{"formula": "Ag2Cu2TiTe4", "sg": "I-42m", "xc": "r2SCAN meta-GGA", "volume per atom [Å3/atom]": 26.6}
{"formula": "W2GeSi3", "sg": "P4/mmm", "xc": "optB88-vdW", "mean density of states in a window of roughly ±0.4 eV centred on E_F [states/eV per atom]": 0.164}
{"formula": "RhPd5", "sg": "P4/mmm", "case": "-2% biaxial strain in the (100) plane", "xc": "HSE06 hybrid DFT", "volume per atom [Å3/atom]": 14.5}
{"formula": "Cd2Sn2As2BiSb", "sg": "C2", "xc": "PBE0", "computed electronic band gap [eV]": 0.57}
{"formula": "Zn5CdS2Se4", "sg": "P1", "xc": "DFT (PBEsol)", "electron band mass [mₑ]": 0.11}
{"formula": "VO2At", "sg": "Cmcm", "case": "same cell size and shape as TaO2At", "xc": "r²SCAN+D3(BJ)", "remark": "without LO-TO splitting", "highest phonon wavenumber at q = 0 (without LO–TO splitting) [cm⁻¹]": 630}
{"formula": "Ta3Ru4Cu", "sg": "Pmmm", "xc": "r²SCAN+SOC", "volume per atom [Å3/atom]": 15.0}
{"formula": "NaGeP", "sg": "R3m", "xc": "DFT (PBEsol)", "θ_D^el [K]": 346.0}
{"formula": "GeSiC2", "sg": "P-6m2", "case": "pressure: 3 GPa", "xc": "r²SCAN+D3(BJ)", "lowest zone-center optical phonon frequency (negative if imaginary) [cm⁻¹]": 46.37, "lattice thermal conductivity (κ_xx + κ_yy + κ_zz)/3 at 300 K [W m-1 K-1]": 55.13, "κ_ph(300 K) perpendicular to the c axis [W m-1 K-1]": 79.98, "lattice thermal conductivity κ_L along c at 300 K [W m-1 K-1]": 5.446, "isotropic average of the lattice thermal conductivity tensor at 300 K in the absence of isotopic disorder [W m-1 K-1]": 58.23}
{"formula": "In2Al2N3P", "sg": "P3m1", "xc": "DFT-LDA", "volume per atom [Å3/atom]": 14.4}
{"formula": "Lu2Zn2AsSbO2", "sg": "P4mm", "xc": "r2SCAN meta-GGA", "electron band mass [mₑ]": 1.36}
{"formula": "MgV2S6", "sg": "C2/m", "case": "-3% equibiaxial strain in (001)", "xc": "r2SCAN meta-GGA", "remark": "doubtful", "static ε_r": 16.6}